Calculated properties

- Ga1 Te1, 2D sheet, uniaxial strain εyy = +6%, y in-plane and ⊥ shortest lattice vector: HSE06@PBE EA 4.0 eV
- GeSSe, sheet: PBE (remark: doubtful) EA 6.0 eV
- Cl1 Sc1 Te1, 2D sheet: PBE (remark: doubtful) EA 3.8 eV
- Cr1 Ge2 Mo1 Te6, 2D sheet: PBE EA 4.8 eV
- SnSSe, sheet: r²SCAN (remark: doubtful) EA 5.7 eV
- Mo1 Se2, 2D sheet, in-plane εxx = εyy = -3%: PBEsol EA 3.8 eV
- Bi1 Sb3 Se3 Te3, 2D sheet: rVV10 (remark: doubtful) EA 4.8 eV
- SnGeSe2, sheet: HSE06 (remark: doubtful) EA 3.5 eV
- ordered Mg0.5Cd0.5Cl2, 2D sheet, in-plane εxx = εyy = +0.75%: r2SCAN+D3(BJ) EA 3.3 eV
- Sb2 Sn1 Te4, 2D sheet, in-plane εxx = εyy = +2.4%: r²SCAN EA 4.6 eV
- Hf1 S1 Se1, 2D sheet, in-plane εxx = εyy = -1%: r²SCAN EA 5.0 eV
- ordered Sn0.5Ge0.5Sb2Te4, 2D sheet, uniaxial strain εyy = -0.8%, y in-plane and ⊥ shortest lattice vector: PBE (remark: doubtful) EA 4.9 eV
- WSSe, sheet: HSE06 (remark: doubtful) EA 3.1 eV
- ordered Mo0.25W0.75S0.5Se1.5, 2D sheet, in-plane εxx = εyy = +1.5%: HSE06@PBE (remark: doubtful) EA 3.5 eV
- Se1 Sn1, 2D sheet: HSEsol (remark: doubtful) EA 3.0 eV
- Bi1 Ge1 Sb1 Te4, 2D sheet, in-plane εxx = εyy = +2%: PBE0@PBE (remark: doubtful) EA 4.1 eV
- ordered W0.5Mo0.5S2, 2D sheet, in-plane εxx = εyy = -2%: PBE EA 4.0 eV
- Hf1 Pt1 S2 Se2, 2D sheet, in-plane εxx = εyy = +3.2%: SCAN (remark: doubtful) EA 5.2 eV
- ordered In0.75Ga0.25Se, 2D sheet, uniaxial strain εyy = +2.4%, y in-plane and ⊥ shortest lattice vector: HSE06@PBE (remark: doubtful) EA 4.4 eV
- Bi2 Ge1 Te4, 2D sheet: PBEsol (remark: doubtful) EA 4.8 eV
- InS, sheet: PBE EA 4.6 eV
- Hf1 Se8 Sn3, 2D sheet, in-plane εxx = εyy = +2%: LDA EA 6.1 eV
- GeC, sheet, -0.8% uniaxial strain along a shortest lattice vector: revPBE+D3(BJ) EA 2.5 eV
- Mn1 P1 S3, 2D sheet, in-plane εxx = εyy = -1.5%: PBE EA 5.2 eV